[scalar-relativistic r2SCAN] N–Te pair (neutral atoms, isolated), lowest state identified, atoms colliding head-on, vs. initial relative kinetic energy (remark: not checked against measurements): minimum internuclear distance at a collision energy of 1000 eV = 0.4554 angstrom, minimum internuclear distance at a collision energy of 3000 eV = 0.2906 angstrom
[r²SCAN] amorphous-phase InGaZnO4, O atom (bonded to 1 Ga and 2 Zn; 2.44 Å from the defect) at interstitial H (charge -1; as a hydroxyl; nearest metals Zn at 2.4 Å, Zn at 2.5 Å, Ga at 2.5 Å, Ga at 2.5 Å and In at 2.8 Å) (remark: not checked against measurements; a learned potential made the glass; metals trap two of the electrons, and in HSE06 such forms are almost never as stable as charge +1; without the cell's charged background, about 0.2 eV higher per unit of positive charge; with the core hole its sign may differ): initial-state ΔBE(O 1s) vs. the O mean in the defect-free film = -0.81 eV, initial-state contribution to the O 1s binding energy shift, referenced to the same atom with no defect present = -0.09 eV
[ωB97M-V/C-PCM//B3LYP-D4] oxidation of the In–As bond in the InAs cluster model InCl2(H2O)-AsH2 by Br2 in aqueous solution, pathway other than the lowest located, oxidation via two or more elementary steps, 3 additional waters treated explicitly, 1 molar etchant (remark: this method missed its lab check; rough, as a constrained structure stands in for a saddle; the vibrations don't confirm a saddle; the metal has fewer neighbors than in many solids, so may react far more easily than its film; the metal may hold too few waters; ωB97M-V's barriers on metals are below measured ones): Gibbs free energy barrier at 25 °C (largest rise from the reactants or any preceding minimum) = 28.9 kJ/mol
[HSE] missing germanium atom near the interface of pseudomorphic Si0.75Ge0.25 on Si(001), in Si0.75Ge0.25, 0.7 Å from interface 1, bonded to 4 Si atoms (remark: one site in one model; one charge is only metastable; a nearby site is lower; a lower state of another sort isn't counted; this method missed its lab check): vertical transition level relative to the valence band maximum of Si0.75Ge0.25, q = +2 → +1 = -0.04 eV, reorganisation energy released in charge state +1 after vertical charge transition from +2 = 0.14 eV, total mass-weighted displacement, +2/+1 = 4.0 amu^½ Å
[RPBE//rev-vdW-DF2] the reaction Ni(CO)* → Ni* + CO* on Si-terminated NiSi2(111) (remark: this method puts whole depositions too far uphill): reaction energy at infinite separation of the adsorbed species = 1.28 eV
[r2SCAN+rVV10] unsupported (110) slab of rutile TiO2 (space group P42/mnm) containing 4 cation layers, clean surface (remark: not checked against measurements): specific surface energy (mean of both faces) = 0.8 J m⁻², abs. face-to-face vacuum-level offset = 0.00 eV
[transition-state theory on r2SCAN+rVV10 with RPBE's prefactor] isolated Ni adatom on Co(0001) at an A step (square microfacet) (remark: this method missed its lab check on barriers): jump rate per path over the step edge to the lower terrace at 25 °C = 4.0 s⁻¹, jump rate per path over the step edge to the lower terrace at 100 °C = 960 s⁻¹, jump rate per path over the step edge to the lower terrace at 250 °C = 500000 s⁻¹, jump rate per path over the step edge to the lower terrace at 400 °C = 1.6e+07 s⁻¹
[HSE06 on r2SCAN geometries] amorphous In-Ga-Zn oxide (In:Ga:Zn = 2:1:2), O atom (bonded to 2 In and 1 Zn; 2.76 Å from the defect) at interstitial H (charge -1; as H on metal; nearest metals Zn at 1.7 Å, Zn at 1.7 Å, In at 2.7 Å, In at 3.2 Å and Zn at 3.4 Å) (remark: such values missed their lab check; a learned potential made the glass; usually not the lowest form at this charge): ¹⁷O C_Q = 5.97 MHz
[HSE] ferroelectric orthorhombic HfO2, Al_i, minimum-energy geometry along the jump path (remark: not checked against measurements): lowest eigenvalue of the elastic dipole tensor in charge state +1, with the Fermi level at the VBM (positive for lattice expansion) = 9.9 eV, intermediate principal value of the elastic dipole tensor (positive = expansive) for charge state +1, Fermi level at the VBM = 12.6 eV, highest elastic dipole principal value for the defect with charge +1, Fermi level at the top of the valence band (expansion positive) = 23.4 eV
[r2SCAN-D4//PBE0-D3(BJ)] the gas-phase reaction WCp2H2 + HF → WCpH2F + CpH (remark: not checked against measurements): enthalpy of reaction at 298 K = 105.2 kJ/mol
[r2SCAN+rVV10] bare W(110) surface, reaction Hf(NEtMe)4 → C12H31HfN4* + H* (by C-H scission; Hf(NEtMe)4 = tetrakis(ethylmethylamido)hafnium) at a full inhibitor layer of 3-hexyne (bound by hexyne → C6H9* + ½ H2; 3.4 per nm²), in-plane cell area 1.48 nm² (remark: not checked against measurements): transition-state energy relative to the separated reactants = 1.24 eV, activation barrier relative to the adsorbed state = 2.08 eV, shift of the transition-state energy by the inhibitor, inhibited less uninhibited surface, each at its best site = 4.65 eV, reaction energy from the separated reactants to the adsorbed products = 0.44 eV
[r2SCAN+rVV10] phosphosilicate glass with one P to eight Si (modelled as Si32P4O74), reaction P=O + HF → P(F)-OH of one molecule with one P=O bond, at one 1.46 Å bond picked as typical, with the attacked P bonded to 4 O, and the double bond's O to 1 P (remark: the glass is a bond-switching model): calculated supercell bandgap at the Γ point prior to insertion of the molecule = 5.85 eV, calculated HOMO–LUMO gap of the reactant-complex cell at Γ = 5.86 eV, calculated supercell bandgap at the Γ point in the transition state = 5.85 eV, calculated Γ-point electronic gap of the cell in the reaction's final state = 5.83 eV
[PBE0-D3(BJ)//ωB97X-D3(BJ)] gaseous Ir(hfac)(CO), name: carbonyl(hexafluoroacetylacetonato)iridium (remark: not checked against measurements): VIE = 8.44 eV, adiabatic IP = 8.31 eV, EA (vertical) = 2.13 eV, EA_adiab = 2.45 eV, anion VDE = 3.01 eV
[r2SCAN-D4//ωB97X-D3(BJ)] SiF3⁺ + F + 2e⁻ channel in electron ionization of gaseous SiF4 (remark: not checked against measurements): thermochemical reaction threshold ΔE(0 K) = 16.09 eV
[LAK on r2SCAN geometries] F-43m InP containing 7.3×10²⁰ cm⁻³ of Si_In defects (3.7% of In sites), periodically repeated neutral impurity, at the pure host's r2SCAN+rVV10 lattice constants, SOC not included (remark: the same calculation in HSE06 missed its lab check): calculated Δ(EC − EV) on doping for the host-like band edges = -0.191 eV
[rev-vdW-DF2] CHCHCHC adsorbed on Ru(0001) precovered with 9.8 O per nm², 1.02 nm² cell: d(C_ads–Ru_surf), shortest = 1.94 angstrom, longest intra-adsorbate C-C bond length = 1.44 angstrom, r_max(C–H), adsorbate-internal bonds = 1.10 angstrom
[r2SCAN + dilute-defect thermodynamics] HfAl in Cmcm, 0.2 at.% excess Al (remark: this method missed its lab check on diffusion in compounds): total effective barrier to diffusion via V_Al in the a direction at 300 °C, formation and migration included = 4.73 eV, total effective barrier to diffusion via V_Hf in the a direction at 300 °C, formation and migration included = 4.17 eV, Q_eff ∥ a (300 °C, Hf antisite-vacancy pair, formation + migration) = 6.82 eV, apparent activation energy of a-axis diffusion by the Al interstitial mechanism at 300 °C, including defect formation and migration = 2.92 eV, apparent activation energy of a-axis diffusion by the Hf interstitial mechanism at 300 °C, including defect formation and migration = 6.39 eV
[r2SCAN-D4//ωB97X-D3(BJ)] gas-phase DEA reaction MoO2I2 + e⁻ → MoO2I⁻ + I (remark: not checked against measurements): thermochemical reaction threshold ΔE(0 K) = 0.51 eV
[GGA-PBEsol] monoclinic (P21/c) HfO2 with Al on 12.5% of the cation sites and compensating vacancies on 3.12% of the O sites, clamped to the polar phase's (001) plane at 0% biaxial strain, in its own lowest orientation, one quasi-random Hf28Al4O62 cell (remark: not checked against measurements): smallest of the three pseudocubic lattice parameters = 4.976 angstrom, bpc (apc ≤ bpc ≤ cpc) = 5.183 angstrom, largest pseudocubic lattice parameter = 5.243 angstrom
[PBE0-D3(BJ)//ωB97X-D3(BJ)] gas-phase dissociative electron attachment e⁻ + MoCl5(OMe2) → MoCl5⁻ + Me2O (remark: not checked against measurements): thermochemical reaction threshold ΔE(0 K) = -3.49 eV
[r2SCAN with HSE06 band edges] rock-salt MgO, Co_Mg (remark: less sure for a partly filled d or f shell; the host's gap may be too narrow; this method missed its lab check): (2+/1+) defect level above the top of the valence band = 0.70 eV, (2+/1+) defect level below the bottom of the conduction band = 5.84 eV, (1+/0) defect level above the top of the valence band = 2.47 eV, (1+/0) defect level below the bottom of the conduction band = 4.07 eV, (0/1−) defect level above the top of the valence band = 4.84 eV, (0/1−) defect level below the bottom of the conduction band = 1.70 eV
[PBEsol on rescaled r2SCAN geometries] NiSi in Pnma, freestanding 0.42-nm-diameter nanowire oriented along the [100] direction, wire stoichiometry Ni3Si3, 6 atoms in the 1D unit cell (remark: this method missed its lab check on elements' work functions; partly reconstructed from the ideal cut; counted from a Fermi level inside its gap): work function = 4.59 eV
[r2SCAN+rVV10] Sn(NMe2)4 adsorbed on Si(100)-(2×1), with one Cl on each dimer atom, molecular adsorption, coverage 0.85 nm⁻² (remark: the gap nearly closes, so it's sensitive to the cell and method; at best metastable, as a reacted form is lower in r2SCAN+rVV10): Q_Bader(adsorbate), net = 0.04 e, vacuum level shift ΔE_vac due to adsorption = -0.16 eV
[scalar-relativistic ωB97M-V] Os–Bi pair (neutral atoms, isolated), lowest potential curve found, separated-atom asymptote set to zero (remark: not checked against measurements; lacks spin-orbit coupling, which matters here): two-body interaction energy at 1.2 Å separation = 157.8 eV, two-body interaction energy at 1.3 Å separation = 103.4 eV, two-body interaction energy at 1.4 Å separation = 67.80 eV, two-body interaction energy at 1.5 Å separation = 43.99 eV, two-body interaction energy at 1.6 Å separation = 28.39 eV, two-body interaction energy at 1.8 Å separation = 9.804 eV
[r²SCAN] amorphous indium gallium zinc oxide with an atomic ratio of In:Ga:Zn = 2:1:1, Zn atom (bonded to 5 O; to 4 O without the defect; 2.62 Å from the defect) at interstitial H (charge -1; as a hydroxyl; nearest metals Ga at 2.3 Å, Ga at 2.4 Å, Zn at 2.6 Å, Zn at 2.6 Å and Zn at 2.6 Å) (remark: such values missed their lab check; a learned potential made the glass; it may ionize in a larger cell; metals trap two of the electrons, and in HSE06 such forms are almost never as stable as charge +1): C_Q(⁶⁷Zn) = 16.0 MHz, electric field gradient asymmetry parameter = 0.25
[r2SCAN on PBEsol geometries] RuAl in Pm-3m, tungsten atoms randomly occupying aluminum lattice sites, c = 2.8/100 per lattice site, or 6% relative to Al sites only: approximate Ru share of the projected DOS at the Fermi level = 99 %, approximate Al share of the projected DOS at the Fermi level = 0.0 %, approximate W share of the projected DOS at the Fermi level = 1 %
[r²SCAN] wurtzite GaN, (Va_N + In_Ga) complex, net spin moment: 0 μB for charge +3, 1 μB for charge +2 (remark: one charge would lose its carrier to a band): offset ΔQ of the potential energy curve minima for charge states +3 and +2 = 4.42 amu^½ Å, maximum ionic displacement between the +3 and +2 charge states = 0.33 angstrom
[HSE] wurtzite AlN co-doped with Ca (16.7% of cation sites) and Hf (16.7% of cation sites), zero stress, one Al32Ca8Hf8N48 special quasirandom structure (SQS) (remark: this method missed its lab check): calculated energy band gap (counting any defect levels) = 3.0 eV
[harmonic transition-state theory on rev-vdW-DF2] reaction Mo(PhEt)2* → Mo(cyclo[C(CHCH3)CHCHCHCHCH])(PhEt)* + H* on Mo(110) precovered with 0.6 PhEt per nm², 1.75 nm² cell, PhEt: ethylbenzene (remark: this method missed its lab check on clean surfaces' barriers; may be too fast, as any rise to the separated fragments isn't counted): log10 kf(200 °C) in s⁻¹ = 12.3, log10 kf(300 °C) in s⁻¹ = 12.5, log10 kf(400 °C) in s⁻¹ = 12.6
[r2SCAN+rVV10] TiCl4/monoclinic ZrO2(001) adsorption system, bare surface, molecular adsorption, coverage 0.93 nm⁻² (remark: the surface is metastable, as it has a lower form; at best metastable, as a reacted form is lower in r2SCAN+rVV10): Q_Bader(adsorbate), net = -0.35 e, vacuum level shift ΔE_vac due to adsorption = 0.30 eV
[r2SCAN+rVV10] single Ir adatom at an Ge-substituted B-type step of Ir(111), with every second edge atom replaced by Ge (remark: this method missed its lab check on metal adatoms; the program warned about an electronic state; the added element's arrangement is assumed; one such structure, met by chance): adsorption energy from the free atom, once it has entered or rearranged the surface = -7.813 eV
[RPBE//rev-vdW-DF2] the reaction Pt(CH3)(Cp)* → Pt(Cp)* + CH3* on Si-terminated PtSi(011) (axes b < a < c) (remark: this method puts whole depositions too far uphill; the surface itself rearranges): reaction energy at infinite separation of the adsorbed species = -1.39 eV